Calculated properties

* ordered Mg1.5Zn0.5In [P4/mmm, No. 123]: r2SCAN N(E) within ~0.2 eV of E_F 0.376 states/eV per atom, isotropically averaged Drude plasma energy 9.153 eV, ħω_p,ab 9.343 eV, ω_p ∥ c 8.760 eV, orientationally averaged ρλ figure of merit 8.364 10⁻¹⁶ Ω m², resistivity–mean free path product in the basal plane 8.200 10⁻¹⁶ Ω m²
* BaAu2Ga2 [I4/mmm], +2.25% uniaxial strain along [001]: HSE06 N(E) within ~0.2 eV of E_F 0.465 states/eV per atom, strain energy per atom 1.162 meV atom⁻¹, uniaxial tensile stress (negative in compression) 0.755 GPa
* Sn3SSe2Te3 [P3m1, No. 156]: r²SCAN+rVV10 (remark: doubtful: it relaxed to a cell whose proportions differ from the given one's by over 8%) N(E) within ~0.2 eV of E_F 0.194 states/eV per atom, Voigt–Reuss–Hill shear modulus 14.13 GPa, aggregate Young's modulus Y (VRH) 36.56 GPa, elastic constant C11 79.11 GPa, elastic constant C12 31.92 GPa, elastic constant C13 15.74 GPa
* GaHf2 [I4/mmm, No. 139]: rSCAN N(E) within ~0.2 eV of E_F 0.364 states/eV per atom, Fermi velocity averaged over the Fermi surface 6.171 10⁵ m/s